First-principles data

r²SCAN+rVV10 run on AgHg₂AlTe₄ (I-42m, tetragonal) finished: ΔHf = -0.28 eV/atom
r2SCAN meta-GGA run on Tb₄Cu₄Ga₈H (P2, monoclinic), non-spin-polarized finished: ΔHf = -0.52 eV/atom
r²SCAN+U run on Cu16Cd7CoO32 (C2) finished: ΔHf = -0.83 eV/atom
r2SCAN meta-GGA run on AgPt₂Se₃ (P-3m1, trigonal) finished: ΔHf = -0.38 eV/atom
r2SCAN meta-GGA run on LaMg₄Rh₂ (P4₂/mnm, tetragonal) finished: ΔHf = -0.45 eV/atom
r²SCAN+rVV10 run on Al2MoO6 (P42/mnm) finished: ΔHf = -2.77 eV/atom
r²SCAN+rVV10 run on Ag₂SnTe₂S (Cmc2₁, orthorhombic) finished: ΔHf = -0.16 eV/atom
r2SCAN meta-GGA run on Y₁₅RuO₁₆(O₂)₈ (Cm, monoclinic) finished: ΔHf = -3.03 eV/atom
r2SCAN meta-GGA run on Ag₂HgGeSe₂S₂ (C2, monoclinic) finished: ΔHf = -0.27 eV/atom
optB86b-vdW run on Cu6ZnGe (P-6m2) finished: ΔHf = -0.04 eV/atom
r2SCAN meta-GGA run on SrO₃ (Aea2, orthorhombic) finished: ΔHf = -1.51 eV/atom
r2SCAN meta-GGA run on ErPdZn (P-62m) finished: ΔHf = -0.80 eV/atom
r2SCAN meta-GGA run on K₂Mg₂ZnO₄ (C2/c, monoclinic) finished: ΔHf = -2.10 eV/atom
r2SCAN meta-GGA run on Ni₁₅Zn₄Ge (P4/mmm, tetragonal) finished: ΔHf = -0.13 eV/atom
r²SCAN+rVV10 run on Ca₃Ga₂N₄ (C2/c, monoclinic) finished: ΔHf = -0.99 eV/atom
HSE06+D3 run on LiCdBO3 (P-1) finished: ΔHf = -2.07 eV/atom
r2SCAN meta-GGA run on dititanium carbide (Ti₂C) (P4₂/mnm, tetragonal) finished: ΔHf = -0.73 eV/atom
r²SCANh run on Ag₈Cd₄Si₄TeS₁₅ (Cm, monoclinic) finished: ΔHf = -0.57 eV/atom
r²SCAN+U run on orthorhombic molybdenum(VI) oxide finished: ΔHf = -1.87 eV/atom; vs measured: formation enthalpy -1.9308 eV/atom (orthorhombic, 298.15 K, combustion calorimetry)
r2SCAN meta-GGA run on Ni6SnSb (Pmm2) finished: ΔHf = -0.11 eV/atom
r²SCAN+rVV10 run on BaInSb (P4/nmm, tetragonal) finished: ΔHf = -0.72 eV/atom
HSE06 hybrid DFT run on Ga₂₈Al₃SbO₄₈ (P1, triclinic) finished: ΔHf = -2.02 eV/atom
DFT (PBEsol) run on HgCd3Te4 (P-4m2) finished: ΔHf = -0.32 eV/atom
r2SCAN meta-GGA run on Hf5Ge3 (I4/mcm) finished: ΔHf = -0.68 eV/atom
r2SCAN meta-GGA run on Y₇ScO₁₂ (C2/c, monoclinic) finished: ΔHf = -3.86 eV/atom
r2SCAN meta-GGA run on Ag2PbS3 (Cmc21) finished: ΔHf = -0.16 eV/atom
r2SCAN meta-GGA run on InZr₃N₂ (P6₃/mmc, hexagonal) finished: ΔHf = -1.44 eV/atom
r2SCAN meta-GGA run on MnPd2 (Pnma) finished: ΔHf = -0.45 eV/atom
r2SCAN meta-GGA run on covellite copper monosulfide, non-spin-polarized finished: ΔHf = -0.29 eV/atom; vs measured: CuS (covellite, P63/mmc): formation enthalpy -53.1 kJ/mol (298.15 K)
r²SCAN+rVV10 run on ZnGa₃ON₃ (P1, triclinic) finished: ΔHf = -0.92 eV/atom
r2SCAN meta-GGA run on LAO (LaAlO₃) (Imma, orthorhombic) finished: ΔHf = -3.62 eV/atom; vs measured: La2Al2O6 (R-3c): formation enthalpy -3588 kJ/mol (298 K)
r2SCAN meta-GGA run on AgZr₂₃N₁₂ (Pmm2, orthorhombic), non-spin-polarized finished: ΔHf = -1.28 eV/atom